DFT results

crystal, space group, system, method, remark, result
Al_5 cluster on a 1T-SnS2 monolayer, -, "lowest form found, unreacted with the surface", PBEsol, "the same calculation in r2SCAN+rVV10 missed its lab check; a larger cell may hold a lower, longer shape; rests on an intact structure that is metastable against reacting with the surface", "formation energy per atom with respect to bulk metal 0.76 eV; cluster binding energy per atom with respect to atoms in vacuum (> 0 if bound) 3.05 eV; E_3 + E_2 − E_N (adsorbed clusters, N the total number of atoms) 0.40 eV"
orthorhombic ZrSi2, "Cmcm, No. 63", Ti_i center, optB86b-vdW on r2SCAN geometries, not checked against measurements, E_sol(Ti) vs. bulk Ti 1.65 eV
a Se vacancy with added F near the interface of amorphous Al2O3 on monolayer WSe2, -, 1.6 Å into the monolayer WSe2 from interface 1, r2SCAN+rVV10, one site in one model; includes a wider rearrangement of the stack; not checked against measurements, "binding energy of F relative to a free F atom (positive if bound), charge state 0 before and after binding 4.40 eV; binding energy of F relative to a free F atom (positive if bound), charge state -1 before and after binding 5.94 eV; binding energy of F relative to a free F atom (positive if bound), charge state -2 before and after binding 6.29 eV; E_b (>0 bound, free F atom reference) with E_F at the VBM of ML WSe2 5.12 eV; binding energy of F relative to the free atom (positive = bound), Fermi energy at the gap centre of monolayer WSe2 5.57 eV"
clean Mo(110) surface, -, "B atom (in B2H5; bonded to 4 H and B) of the adsorbed product of the step B2H6 → H* + B2H5* (B2H6 dissociates at its B-H bond), coverage 0.89 per nm²", RPBE ΔSCF on r2SCAN+rVV10 geometries, "its lab check passed, but had no case like this; the product may have lower forms", "B 1s binding energy (referenced to the Fermi level, calibrated to one measured line) 188.90 eV"
the third intermediate in the aqueous cleavage of the Si-O bond of SiF3-OSiH3 (a cluster model of SiO2) by F⁻, -, "4 further explicit waters, etchant at 1 mol/L, associative path; at this point: adduct", ωB97M-V/SMD//B3LYP-D4, -, Si-O Wiberg bond order (bond to the leaving group) 0.49; partial charge on the central Si from IAO population analysis 1.95 e; IAO charge q(O) of the leaving atom -0.98 e
cubic CaO, "Fm-3m, No. 225", "in tension along [111], other stresses relaxed", r2SCAN, past the first instability in r2SCAN, true stress at 35% elongation 53.9 GPa; true stress at 37.5% elongation 54.8 GPa; true stress at 40% elongation 55.4 GPa; true stress at 42.5% elongation 55.7 GPa; true stress at 45% elongation 55.5 GPa; true stress at 47.5% elongation 55.2 GPa
amorphous SiO2 with 4.1 F per nm², -, "etch step (*O)2SiF2 + CH3F(g) → (*O)SiF3 + *OCH3 (CH3F breaking the Si-O back bond; once the site has reacted with 1 HF), at the Si that starts bonded to F at 1.56, F at 1.57, O at 1.60 and O at 1.60 Å, whose 1.60 Å bond breaks, 1.45 nm² cell", r2SCAN+rVV10, "one patch of a glass that a learned potential made; one site of one small amorphous model; the surface is metastable, as it has a lower form", "change in outward dipole moment per cell from the initial surface to the transition state 0.66 e Å; shift in the cell's outward dipole moment in the adsorbed-product state, referenced to the surface before the step 0.29 e Å"
baddeleyite-type HfO2, -, "Sn_Hf-Y_Hf associate, charge 0, spin 1/2, about C1 symmetry, nucleus: O with 3 Hf at 2.05 to 2.13 Å, 2.74 Å from the atom with the most spin", r2SCAN on HSE06 geometries, in a test radical the isotropic part was over 25% off the all-electron value, isotropic ¹⁷O hyperfine constant A_iso -4.75 MHz; anisotropic ¹⁷O hyperfine coupling constant b (A∥ = a + 2b) -5.45 MHz
4H-SiC, P63mc, "As on Si's site next to Be on Si's site, 4H polytype, charge 0, spin 1/2, on the hexagonal site of Si and the quasi-cubic site of Si, about C1 symmetry, nucleus: C with 1 Be at 1.82 Å and 3 Si at 1.84 to 1.86 Å, 3.2 Å from the atom with the most spin", r2SCAN on HSE06 geometries, in a test radical the isotropic part was over 25% off the all-electron value, A_iso(¹³C) 15.4 MHz; axial component b of the carbon-13 hyperfine tensor (A∥ = a + 2b) 6.38 MHz
a Ga vacancy near the interface of Al2SiO5 on GaN(0001), -, "1.5 Å into the GaN from interface 2, the N face, (000-1), of GaN against Al2SiO5, at a site bonded to 4 N", HISS, one site in one model; not converged with the cell's size; the same calculation in HSE06 missed its lab check, effective U for charge state -2 0.98 eV
vacancy on the Ga site near the interface of HfO2 and GaN (0001), -, "6.1 Å into the GaN from interface 1, the Ga face, (0001), of GaN against HfO2, at a site bonded to 4 N", TASK, one site in one model; a metastable level in HSE06; the defect moves or rebonds away from this site; the same calculation in HSE06 missed its lab check, thermodynamic charge-state transition energy (+3/+2) from the valence band top of GaN 0.60 eV
amorphous In-Ga-Zn-O (In:Ga:Zn = 5:1:3), -, "In atom (bonded to 5 O; 2.97 Å from the defect) at two interstitial H from a split H2 (charge 0; as one H on metal and a hydroxyl; the metals nearest to either H are Zn at 1.7 Å, Zn at 2.0 Å, In at 2.5 Å, In at 2.6 Å and In at 2.6 Å)", r2SCAN, not checked against measurements; a learned potential made the glass; with the core hole its sign may differ, "In 1s binding energy shift without final-state effects, relative to the In average in the defect-free film 0.36 eV; change in the atom's initial-state In 1s binding energy on introducing the defect 0.06 eV"
zinc-blende GaAs, -, "Ta_Ga center, charge +1, spin 1/2, about D2d symmetry", DD-PBE0 on HSE06 geometries, -, total arsenic spin population 0.10 electrons; total gallium spin population 0.15 electrons; total tantalum spin population 0.75 electrons
ethanoic acid adsorbed on the clean (110) face of GaSb, -, "coverage 0.63 per nm², intact", RPBE-D3//r2SCAN+rVV10, the same calculation in r2SCAN+rVV10 missed its lab check, E_ad (negative values indicate attraction to the surface) -0.61 eV
reaction Ti(CH3CH(CH3)O)2* + H* → Ti(CH3CH(CH3)O)* + CH3CH(CH3)OH* on Si/Ti-terminated C54-TiSi2(131) (axes a < b < c), -, -, harmonic transition-state theory on optB88-vdW//rev-vdW-DF2, the same calculation in rev-vdW-DF2 missed its lab check on barriers; no saddle was found on the path, "log10 k_fwd (s⁻¹ per site, unit coverages) at 200 °C -11.0; log10 k_fwd (s⁻¹ per site, unit coverages) at 300 °C -6.6; log10 k_fwd (s⁻¹ per site, unit coverages) at 400 °C -3.5; lg(k_rev/s⁻¹) at 300 °C, site-normalised, unit coverages 9.4"
bare NiAl(110) + 8.7 Cl/nm², -, "recoil ejection of Cl from the surface, kick along the outward normal to the Cl atom, which has 1 Cl-Ni and 2 Cl-Al bonds to the surface and is outermost, 0.92 nm² cell at 0 K", r2SCAN molecular dynamics, not checked against measurements; the fragment may still share charge with the slab where its flight was stopped, estimated outward kinetic energy of the ejected Cl atom after a recoil of 3.829 eV 0.09 eV
amorphous In-Ga-Zn-O (In:Ga:Zn = 1:4:1), -, "O atom (neighbours Ga at 1.89 Å (which has 4 O), In at 2.11 Å (5 O), Ga at 2.16 Å (5 O), In at 2.21 Å (6 O)), defect-free, quenched sample 2, 1 eV broadening, energy scale calibrated to ZnO's measured peak", r2SCAN with half a core hole, not checked against measurements; a learned potential made the glass, "O K-edge XAS peak cross-section (1st of 3 peaks) 0.97 Mb; O K-edge XAS peak cross-section (peak 2 of 3) 1.09 Mb; σ_peak (O K-edge XAS, peak 3 of 3) 0.47 Mb"
amorphous In-Ga mixed oxide with a molar In-to-Ga ratio of 3:1, -, "O atom (bonded to 2 In and 1 Ga; 2.92 Å from the defect) at an O vacancy with one H 3.6 Å away (charge -1; as H on metal; the missing O was bonded to 3 In and 1 Ga; the metals nearest to the vacant site are Ga at 1.3 Å, In at 1.7 Å, In at 2.6 Å, In at 2.6 Å and In at 3.7 Å)", r2SCAN, "not checked against measurements; a learned potential made the glass; metals trap two of the electrons, and in HSE06 such forms are almost never as stable as charge +1; without the cell's charged background, about 0.2 eV higher per unit of positive charge; with the core hole its sign may differ", "O 1s binding energy shift without final-state effects, relative to the O average in the defect-free film 0.28 eV; change in the atom's initial-state O 1s binding energy on introducing the defect -0.04 eV"
luzonite Ga3AlAs4, -, "C_Ga center, an ordered alloy, with the pure elements as reservoirs", HSE06, not checked against measurements, "defect formation energy with E_F halfway between the VBM and CBM 4.95 eV; lowest-formation-energy charge state at midgap 1 e; formation energy (charge +1, Fermi level at VBM) 4.11 eV; formation energy (charge 0, Fermi level at VBM) 5.33 eV; formation energy (charge -1, Fermi level at VBM) 6.70 eV"
diamond cubic Si, -, "Sb_Si-C_i associate, net spin 0 μB at charge +1 and 1 μB at charge 0", HSE06, such values missed their lab check, "Franck–Condon shift d_FC in charge state +1, from the geometry of charge state 0 0.18 eV; Huang–Rhys factor on the q = +1 potential energy surface, starting from the q = 0 structure 9.1; accepting-mode phonon energy ħΩ for charge state +1, along the +1/0 configuration coordinate 20 meV; Franck–Condon shift d_FC in charge state 0, from the geometry of charge state +1 0.11 eV; Huang–Rhys factor on the q = 0 potential energy surface, starting from the q = +1 structure 5.5; accepting-mode phonon energy ħΩ for charge state 0, along the +1/0 configuration coordinate 19 meV"
amorphous In-Ga-Zn-O (In:Ga:Zn = 5:1:6), -, "O atom (bonded to 2 In and 1 Zn; to 3 In and 1 Zn without the defect; 3.37 Å from the defect) at interstitial H (charge +1; as a hydroxyl; nearest metals In at 2.6 Å, In at 2.6 Å, Zn at 2.7 Å, Zn at 2.7 Å and In at 3.0 Å)", r2SCAN, such values missed their lab check; a learned potential made the glass, C_Q(¹⁷O) 1.26 MHz; EFG tensor asymmetry 0.70
zinc-blende SiGe, "F-43m, No. 216", "Ga_Si-H_i associate, an ordered alloy, charge -1, spin 1/2, about Cs symmetry, nucleus: Ge with 4 Si at 2.39 to 2.40 Å, 5.81 Å from the atom with the most spin", PBEsol on HSE06 geometries, this charge is never the stable one; probably depends on the cell's size; the isotropic part lacks core polarization, ⁷³Ge Fermi contact hyperfine interaction -19.6 MHz; b(⁷³Ge) (hyperfine tensor with A∥ = a + 2b) -0.14 MHz
α-Al2O3, R-3c, "Tc on Al's site, net spin 1 μB at charge +3 and 2 μB at charge +2", DD-r2SCAN, such values missed their lab check, free-to-bound emission linewidth at 0 K (electron capture in charge state +3) 0.73 eV
cubic C, "Fd-3m, No. 227", "V_C-V_C associate, net spin 1 μB at charge -1 and 0 μB at charge -2", r2SCAN, the spin is unsure; may be a broken-symmetry spin state; such energies were too low in their lab check, classical (Franck-Condon) emission energy for radiative electron capture at charge -1 1.70 eV; optical ionization energy (vertical) for electron detrapping from charge -2 1.84 eV; vertical emission energy for radiative hole capture at charge state -2 2.52 eV; vertical photoionization energy for hole emission from charge state -1 2.66 eV